amorphous InGaZnO4 cooled from the melt at 270 K/ps, Zn atom (bonded to 4 O; 3.94 Å from the defect) at interstitial H (charge -1; as H on metal; nearest metals Zn at 1.6 Å, In at 1.8 Å, Ga at 2.5 Å, Zn at 3.0 Å and In at 3.2 Å); HSE06 on r2SCAN geometries (remark: such values missed their lab check; a learned potential made the glass; usually not the lowest form at this charge); ⁶⁷Zn C_Q: 24.1 MHz
hexagonal PbZnBa [#194], r2SCAN structure; PBEsol + Boltzmann transport with a constant relaxation time (remark: the same calculation in r2SCAN missed its lab check on Hall coefficients for a constant mean free path; a component's sign depends on the scattering that is assumed; so anisotropic that a polycrystal's value can lie far from the mean); ordinary Hall coefficient for B ∥ a and ωcτ ≪ 1 at 295 K (RH < 0 for electrons): -11.1 ×10⁻¹⁰ m³/C; low-field ordinary Hall coeff. (295 K, B ∥ c, n-type negative): -152 ×10⁻¹⁰ m³/C; low-field ordinary Hall constant at 295 K, averaged over field directions (positive if hole-like): -57.9 ×10⁻¹⁰ m³/C
gaseous SbI3, name: antimony triiodide; ωB97M-V//ωB97X-D3(BJ); I 5p character of the orbital vacated on vertical ionization: 68 %; Sb 5p character of the orbital vacated on vertical ionization: 20 %; Sb 5s character of the orbital vacated on vertical ionization: 11 %; root-mean-square radius of the orbital emptied on vertical ionisation: 2.6 Å
aqueous cleavage of the Al-O bond of Al(OH)2(H2O)-OAl(OH)2(H2O) (a cluster model of Al2O3) by oxalic acid, 3 further explicit waters, etchant at 1 mol/L, a path on which the metal first binds the new group; PBE0-D3(BJ)/SMD//B3LYP-D4 (remark: this method missed its lab check; includes the metal's uptake of water; the metal may hold too few waters; forms with a further bridge, which can be much lower, were left out); relative Gibbs energy of the pre-reactive complex (25 °C, separated reactants as zero): -17.3 kJ/mol; ΔG(separated reactants → TS1) for Al-O formation with 2 H transfers at 25 °C: -0.9 kJ/mol; ΔG for forming the first intermediate, with the bond unbroken and a new non-water ligand on the metal, from the separate reactants at 25 °C: -44.8 kJ/mol; Gibbs free energy change at 25 °C from the separated reactants to the second intermediate, with the bond intact and a new non-water ligand on the metal center: -104.3 kJ/mol; G(TS3, Al-O breaking) − ΣG(isolated reactants) at 25 °C: -30.9 kJ/mol; Gibbs free energy change from the separated reactants to the product complex at 25 °C: -70.6 kJ/mol
bare Mo(110), reaction Si(nPr)(OMe)3 → Si(nPr)(OMe)2* + OMe* (Si(nPr)(OMe)3 = trimethoxy(propyl)silane), 1.12 nm² cell; optB88-vdW//r2SCAN+rVV10 (remark: r2SCAN+rVV10 missed its lab check on barriers; a lower path may exist); transition-state energy referenced to the reactants at infinite separation: -1.97 eV; largest barrier from a minimum on the path itself: 0.04 eV
clean Ir(111) surface, surface Ir atom (bonded to 9 Ir, and to N of the adsorbate; 0.1 Å above the adsorbate-free surface's top heavy atom; one of 3 alike) beside adsorbed atomic N, coverage 0.98 per nm²; r2SCAN ΔSCF on r2SCAN+rVV10 geometries; Ir 4f7/2 core-level binding energy (CLBE, Fermi-level reference, aligned to one measured peak): 60.75 eV; binding energy offset of the iridium 4f7/2 photoemission peak from the substrate's own peak: -0.05 eV; Ir 4f7/2 CLS in the initial-state approximation, relative to the substrate peak: -0.10 eV; relaxation contribution to the Ir 4f7/2 chemical shift with respect to the substrate peak: 0.05 eV
tetragonal Ta3B2 [#127], r2SCAN structure; HSE06 + Boltzmann transport with a constant mean free path (remark: not checked against measurements); orbital contribution to the transverse MR ratio (3-axis avg., B·λ = 100 T·nm): 1.6 %; orbital contribution to the transverse MR ratio (3-axis avg., B·λ = 1000 T·nm): 36 %; orbital Δρ/ρ (B ∥ I, three-axis average, Bℓ = 100 T nm): 0.49 %; orbital Δρ/ρ (B ∥ I, three-axis average, Bℓ = 1000 T nm): 6.8 %
Si_Al at the 180° (21-30) domain wall in wurtzite AlN, an IDB* with a kink every 2½ cells, whose step moves those kinks, at -2% biaxial strain across the polar axis, charge +1, one defect per 81 Å² of wall; r2SCAN+rVV10 (remark: not checked against measurements; uncorrected for its images' field, which can attract the wall); defect binding energy at the domain wall, where positive values favour binding: 0.105 eV; absolute value of the defect energy difference between the two domains: 0.000 eV
silanol-terminated SiO2 (α-cristobalite, (101) face) with 4.9 single ≡Si–OH sites per nm², surface O atom (bonded to Si, and to Si of the adsorbate; 0.4 Å below the adsorbate-free surface's top heavy atom) beside the adsorbed product of the step O-H* + SiMe3Cl → O-SiMe2Cl* + CH4, coverage 0.61 per nm²; r2SCAN ΔSCF on r2SCAN+rVV10 geometries (remark: its lab check passed, but had no case like this; the product may have lower forms); O 1s XPS peak position on a binding-energy scale zeroed at the adsorbate-free surface's vacuum level and calibrated with one measured line: 537.96 eV; binding energy offset of the oxygen 1s photoemission peak from the substrate's own peak: -0.01 eV; O 1s CLS in the initial-state approximation, relative to the substrate peak: 0.09 eV; relaxation contribution to the O 1s chemical shift with respect to the substrate peak: -0.10 eV
Mo in place of one Al atom 4.4 Å below the Al/Ir-terminated IrAl(110) surface; rev-vdW-DF2 (remark: this method missed its lab check on pure metals); Mo_Al defect formation energy with chemical potentials from solid Mo and solid Al: 3.41 eV
W at the Σ7 (0001) twist grain boundary in hcp Ru, substituting for Ru, 2.26 solute atoms per nm²; PBEsol + Landauer transport (remark: the same calculation in r2SCAN missed its lab check on pure metals' clean boundaries; may not be converged); added area-specific resistance vs. the undoped boundary: 0.056 fΩ m²; RA: 0.681 fΩ m²; mean reflection coefficient for electrons: 53.3 %; area-normalised Landauer conductance, G/A: 0.7826 ×10¹⁵ S/m²
amorphous InZnO_x (In/Zn = 1/5), In atom (neighbours O at 2.07, 2.08, 2.12, 2.20 and 2.21 Å; nearest metal Zn at 2.89 Å; 4.27 Å from the defect) at interstitial H (charge 0; as H on metal; nearest metals Zn at 1.7 Å, Zn at 1.7 Å, In at 2.8 Å, Zn at 3.0 Å and In at 3.0 Å); LAK on r2SCAN geometries (remark: a learned potential made the glass; the structure isn't a minimum in HSE06; the isotropic part lacks core polarization; this form is never the stable one in HSE06); a_iso(¹¹⁵In): -31.1 MHz; smallest-magnitude principal value of the ¹¹⁵In hyperfine tensor: -28.2 MHz; ¹¹⁵In hyperfine coupling tensor principal component (intermediate in magnitude): -31.8 MHz; largest-magnitude principal value of the ¹¹⁵In hyperfine tensor: -33.2 MHz
O-terminated TiN(111) (1 ML of O on the sites of the next N layer, with H on one third of the O atoms), N atom (in N2, which has no bond to the surface; bonded to N; accepting an H bond from O; one of 2 alike) of reacted N2O (split into N2 (with no bond to the surface) and O (on Ti)), coverage 1.08 per nm²; r2SCAN on r2SCAN+rVV10 geometries (remark: an idealized termination; other products may be lower; a charge-transfer final state, so the main line may lie higher); QTAIM charge of N in the presence of the core hole, including the hole's charge: -0.73 e; change in adsorbate Bader electron population from the ground state to the core-hole state (overestimates electron transfer): 0.95
bare Pnma-NiSi(010) (shortest cell edge along b), surface Ni atom (bonded to 3 Si, and to O of the adsorbate; level with the adsorbate-free surface's top heavy atom; one of 2 alike) beside reacted O3 (split into O (on Si) and 2 × O (on Ni and Si)), coverage 0.89 per nm²; r2SCAN+rVV10 (remark: the thin slab distorts; the surface is metastable, as it has a lower form; other products may be lower); min. Ni-Si bond distance: 2.22 Å; longest Ni-Si bond distance: 2.26 Å; interatomic distance of the Ni-O bond (substrate to adsorbate): 1.94 Å
S in the Σ = 5 (210) symmetric tilt boundary of fcc Cu, tilt axis [001], substituting for Cu, 7.0 solute atoms per nm²; r2SCAN + Landauer transport (remark: this method missed its lab check on pure metals' clean boundaries; the solute changed the boundary's structure); added area-specific resistance vs. the undoped boundary: 0.732 fΩ m²; RA: 0.874 fΩ m²; mean reflection coefficient for electrons: 50.3 %; area-normalised Landauer conductance, G/A: 0.5754 ×10¹⁵ S/m²
orthorhombic hafnium(IV) oxide [#29], point defect P_{i}; G0W0@r2SCAN + r2SCAN relaxation energies (remark: a lower state may be missing; the host's gap may be too narrow; not converged with the cell's size; not checked against measurements); E(1+/1-) - E_VBM: 3.99 eV; E(1-/3-) - E_VBM: 4.50 eV
the reaction Ni(iPr-dad)2(g) + Al(CH3)3(g) → NiAl(s) + 5 CH3CCH(g) + 4 HCN(g) + 17/2 H2(g), iPr-dad: 1,4-diisopropyl-1,4-diazabutadiene; RPBE//rev-vdW-DF2 (remark: this method missed its lab check, putting depositions too far uphill); reaction energy from total electronic energies: 14.76 eV; free energy change of the reaction at 200 °C, 1 bar of each gas: 1.47 eV; free energy change of the reaction at 300 °C, 1 bar of each gas: -0.81 eV; free energy change of the reaction at 400 °C, 1 bar of each gas: -3.09 eV
orthorhombic Pbcn (non-polar) Hf0.5Zr0.5O2 doped with Mo at a 12.5% cation-site fraction, charge balanced by cation vacancies at a 6.25% cation-site fraction, stress-free, one quasi-random Zr14Hf12Mo4O64 cell; DFT (r2SCAN) (remark: not checked against measurements); shortest edge length of the pseudo-cubic unit cell: 4.995 Å; middle pseudocubic lattice parameter: 5.128 Å; max(apc, bpc, cpc): 5.466 Å
NH2 on Se's site in free-standing monolayer 2H-WSe2; r2SCAN+rVV10 (remark: not checked against measurements); formation energy when neutral (from N2 gas, H2 gas and solid Se): 1.11 eV
gaseous SiMe2Cl, name: chlorodimethylsilicon; ωB97X-D3(BJ); centre-to-ligand Si–C distance: 1.872 Å; Si–Cl distance: 2.073 Å; C–Si–C valence angle: 112 degrees; C–Si–Cl interatomic angle: 108 degrees
reaction CH2NH* → CHNH* + H* on Si-terminated ZrSi2(021) (axes c < a < b); optB88-vdW//rev-vdW-DF2 (remark: not checked against measurements); ΔE of reaction with adsorbates at infinite separation: -0.08 eV
the reaction H2O* + I* → HI* + OH* on Si-terminated hexagonal MoSi2(10-11); rev-vdW-DF2 (remark: this method missed its lab check; the surface itself rearranges); activation energy relative to the separately adsorbed reactants: 0.75 eV
β-Si3N4(0001) with 6.0 × 10¹⁴ OH/cm² and 6.0 × 10¹⁴ NH/cm², etch step (*N)2(*NH)Si(OH) + H2O(g) → (*N)2Si(OH)2···*NH2 (H2O adding across the Si-N back bond (to *NH), with a neighbouring group of the surface as the proton's relay), 1.50 nm² cell; transition-state theory on r2SCAN+rVV10 (remark: this method missed its lab check on barriers; the surface is metastable, as it has a lower form); log10 of the reaction rate per free site in s⁻¹ from the gas phase at 1 Torr and 25 °C: -18.6; log10 of the reaction rate per free site in s⁻¹ from the gas phase at 1 Torr and 250 °C: -10.2; log10 of the reaction rate per free site in s⁻¹ from the gas phase at 1 Torr and 600 °C: -5.7; log10 k (k in s⁻¹, reaction from the adsorbed state, 25 °C): -17.8; log10 k (k in s⁻¹, reaction from the adsorbed state, 250 °C): -5.3; log10 k (k in s⁻¹, reaction from the adsorbed state, 600 °C): 1.2
the reactant complex of the gas-phase reaction Al(CH3CH(CH3)O)(CH3)2 + B(OH)(OSiH3)2 → Al(OB(OSiH3)2)(CH3)2 + CH3CH(CH3)OH, singlet; second reactant: a molecular model of boron's hydroxyl; surface modeled: silica; PW6B95-D3(BJ)//ωB97X-D3(BJ) (remark: not checked against measurements); 298 K enthalpy referenced to the isolated reactants: -120.8 kJ/mol